Calculated properties

a single Ru adatom on monolayer WSe2 / r2SCAN+rVV10 / minimum adatom–Se distance at the TS of the lowest-barrier hop: 2.43 angstrom / elevation above the unadsorbed surface's outermost atom at the activated state of the easiest hop: 1.82 angstrom / net atomic charge from Bader analysis at the saddle of the easiest hop: 0.21 e / adatom local spin magnetic moment, magnitude, by Hirshfeld analysis at the saddle of the minimum-barrier hop: 1.81 μB
amorphous mixed oxide of indium, gallium and zinc in the atomic proportions 4:2:3, O atom (bonded to 1 Ga and 1 Zn; to 1 Ga and 2 Zn without the defect; 3.37 Å from the defect) at an O vacancy (charge 0; the missing O was bonded to 2 In and 2 Zn; nearest metals In at 2.1 Å, Zn at 2.1 Å, Zn at 2.6 Å, In at 3.2 Å and In at 3.5 Å) / LAK on r2SCAN geometries (remark: such values missed their lab check; a learned potential made the glass; it may ionize in a larger cell; includes a lasting rearrangement of the glass) / ¹⁷O C_Q: -3.95 MHz
splitting of surface-bound HCl into adsorbed chlorine and hydrogen atoms on Mo(321) / optB88-vdW//rev-vdW-DF2 (remark: not checked against measurements) / reaction energy relative to isolated adsorbed species, without coadsorbate interactions: -2.81 eV
sublimation In2(C6H12NO)2(Me)4(s) → In2(C6H12NO)2(Me)4(g) (C6H12NO has SMILES CC([O-])=NC(C)(C)C), molecular crystal, space group P-1, hypothetical packing copied from the Al analogue / rev-vdW-DF2 (remark: this method missed its lab check on differences between like compounds; probably too high, as the crystal has no thermal expansion or disorder) / sublimation entropy ΔS_sub at 298 K and 1 bar: 260 J/(mol K)
bare AlN(10-10), band of the antisymmetric C-H stretch of CH3 bonded to Al and Si (one mode per cell) at the reacting site after the step SiMe3(NMe2) → SiMe3* + NMe2*, 0.9 nm² cell / rev-vdW-DF2 (remark: the product may have lower forms) / harmonic frequency: 2919 cm⁻¹
bare copper(111), reaction Si2Cl6 → Si(SiCl3)Cl2* + Cl* at a full inhibitor layer of butanethiol (bound by BuSH → C4H9S* + ½ H2; 6.1 per nm²), 1.48 nm² supercell, gas pressure 10 Pa / transition-state theory on r2SCAN+rVV10 (remark: not checked against measurements; a surface atom is drawn up, over an unknown barrier; from a constrained structure, not a true saddle; its electronic state is in doubt; with estimated vibrations) / k_B T² d ln k/dT for the reaction from the adsorbed state at 400 °C: 2.53 eV / log10 of the prefactor of the reaction from the adsorbed state in s⁻¹ at 400 °C: 13.0 / decadic logarithm of the rate coefficient in s⁻¹ for reaction out of the adsorbed state at 400 °C: -5.9 / log10 of the reactive sticking probability at 400 °C: -21.5
gallium zinc oxide (amorphous, 5 Ga per 1 Zn), O atom (bonded to 2 Ga and 1 Zn; 3.74 Å from the defect) at interstitial H (charge +1; as a hydroxyl; nearest metals Ga at 2.3 Å, Ga at 2.4 Å, Zn at 2.4 Å, Ga at 2.7 Å and Ga at 2.8 Å) / HSE06 on r2SCAN geometries (remark: such values missed their lab check; a learned potential made the glass) / ¹⁷O C_Q: 5.45 MHz
reaction chain-C6* → 2 CCC* on Al-terminated θ-CuAl2(001), chain-C6: a chain of bare carbon atoms / harmonic transition-state theory on r2SCAN+rVV10//rev-vdW-DF2 (remark: the same calculation in rev-vdW-DF2 missed its lab check on barriers; the surface itself rearranges; a much lower path may exist) / lg(k_rev/s⁻¹) at 300 °C, site-normalised, unit coverages: 2.5